Computed values

- P adatom on free-standing monolayer 2H-MoS2: HSE06 thermodynamically stable charge state with the Fermi level at mid-gap 0.00 e, upper end of the range of stable charges 1 e, q_min (stable charge states) -1 e
- Bi adatom on a freestanding h-BN monolayer: dielectric-dependent range-separated hybrid r2SCAN thermodynamically stable charge state with the Fermi level at mid-gap 0.00 e, upper end of the range of stable charges 1 e, q_min (stable charge states) -1 e